We ran r2SCAN molecular dynamics on the recoil ejection of H from the surface of Si(110), with one H on each top Si atom (kick 50° from the outward normal at a random open azimuth to the H atom, which has 1 H-Si bond to the surface and is outermost, 1.25 nm² cell at 0 K, one trajectory after a recoil of 4.133 eV) and found that its force pulling the H atom back toward the surface at 3.42 fs is 2.38 eV/Å, its force pulling the H atom back toward the surface at 10.81 fs is 0.38 eV/Å, its force pulling the H atom back toward the surface at 30.18 fs is 0.01 eV/Å, its force pulling the H atom back toward the surface at 50.49 fs is 0.02 eV/Å and its force pulling the H atom back toward the surface at 79.04 fs is 0.03 eV/Å.